Calculations on Al4As3Sb in P-4m2 with DFT-PBEsol yield a bulk modulus B0 of 67 GPa. Calculations on TlAlS2 in I-4m2 with DFT-r2SCAN (remark: without LO-TO splitting) yield a highest optical phonon frequency at Γ of 466 cm^-1.